Calculated properties

crystal, space group, system, functional, remark, result, lab value
Ag3Rh3Co6Al4, Cm, -, r²SCAN, -, formation enthalpy -0.16 eV/atom, -
Ba2ZnO3, C2/c, "lutetium replacing barium (Lu(Ba)) (site 1 of 2), site fraction 1/8", r²SCAN, -, length of lattice vector a 5.848 Å; unit-cell edge length b 11.37 Å; lattice parameter c 12.32 Å; average distance from the dopant site to its 6 nearest neighbors 2.375 Å; ΔV/V (per-atom volumes) -2.086 %, -
Na2LaSbS4, P2/m, -, r2SCAN+D3(BJ)-ATM, -, V/N 23.8 A^3/atom, -
Mg3Si2, P4/mbm, -, LAK, doubtful: it includes the strain energy of another functional's geometry, formation enthalpy 0.04 eV/atom, -
LaIr2SnGe, Cmme, "cobalt replacing iridium (Co(Ir)) (5-fold site), site fraction 1/12", vdW-DF-cx, doubtful: it includes the strain energy of another functional's geometry, energy of substitution 0.41 eV, -
NbRh5Si, P4/mmm, "neutral antisite silicon on the rhodium sublattice (Si(Rh)) (11-fold site), 28-atom simulation cell", r²SCAN, -, average nearest-neighbor outward relaxation at the defect site -0.027 Å; maximum atomic displacement in the host lattice 0.159 Å, -
Ga4NP2Sb, Pmm2, "neutral antimony vacancy (V(Sb)), 32-atom supercell, referenced to the pure elements", PBEsol, -, defect formation energy -0.12 eV, -
DySe, -, "(001)-oriented slab, thickness of about 12 Å, with substitution of the outermost Dy by Y", r²SCAN, "doubtful: the cells may be in different spin or electronic states, so their differences needn't come from the stated change", total magnetic moment per atom 1.10 μ_B/atom, -
InAlP2, P-4m2, -, r2SCANh, -, theoretical width of the largest electronic gap close to EF 2.390 eV; theoretical HOMO-LUMO gap 2.390 eV, "Al0.5In0.5P (alloy, F-43m): smallest direct gap = 2.61 eV (film, 6e+17 carriers per cm³, p-type cladding layer in laser structure, photoreflectance)"
Mn3Se4Te2, P3m1, "sulfur replacing selenium (S(Se)) (site 3 of 4), site fraction 1/16", PBEsol+DMFT, -, largest screened d-shell local moment in the paramagnetic phase 3.246 μB; largest unscreened (instantaneous) d-shell local moment 3.468 μB, -
YBiO3, C2/c, "germanium replacing bismuth (Ge(Bi)), site fraction 1/8", HSE06, -, length of lattice vector a 10.43 Å; unit-cell edge length b 6.266 Å; lattice parameter c 10.63 Å; average distance from the dopant site to its 3 nearest neighbors 1.803 Å; ΔV/V (per-atom volumes) -0.002 %, -
Ta2B, I4/mcm, -, revTPSS, -, electronic DOS in a window of about ±0.4 eV centered on the Fermi energy 0.435 states/eV per atom, -